First-principles data

We ran derived from the study of a defect (r2SCAN, against HSE06's band edges), and from the study of self-trapping (r2SCAN, with the carrier's self-interaction removed) on interstitial H in pyrochlore Sc2Si2O7 in Fd-3m and found that its cost of replacing a hole by a proton is -0.49 eV.

When interstitial H in Rb2LiVO4 in Cmc21 is calculated with derived from the study of a defect (r2SCAN, against HSE06's band edges), and from the study of self-trapping (r2SCAN, with the carrier's self-interaction removed), the cost of replacing a hole by a proton is -1.05 eV.